Computed values

PET-OMat-S (machine-learned potential) gives the (0 0 1) facet of NbVO4 (#12) (6.2 Å film) a surface energy of 0.66 J/m².
vdW-DF3-opt1 predicts that MoLi2NaO3F3 (#146) has an elastic Debye temperature of 450.3 K.
PBEsol predicts that a Mg substitutional on In in InCu2 (#227) (1 in 8) (remark: doubtful) has a substitution energy of -0.45 eV.
r²SCAN+D3(BJ) predicts that the neutral Mg vacancy in Ga3Y4Mg (#123) (32-atom cell, from the pure elements) has a defect formation energy of 0.35 eV.
PBEsol+DMFT gives Fe6Cr2V (#71) a largest lasting moment of a d shell in the paramagnet of 1.809 μB and a largest instantaneous moment of a d shell of 2.353 μB.
PBEsol gives CuAg8 (#12) a computed band gap of 0.00 eV.
rVV10 predicts that an ultrathin sheet of ULi2Br6 (#163) (1 layer) (remark: not the ground state) has a mean distance to the nearest neighbour of 2.775 Å, a height between the outermost atoms of 3.170 Å and a lattice constant a of 6.869 Å.
MACE-MPA-0 (machine-learned potential) predicts that a neutral Ge vacancy in LaPdZnGe2 (I-4m2) (25-atom cell, from the pure elements) has a defect formation energy of 1.18 eV.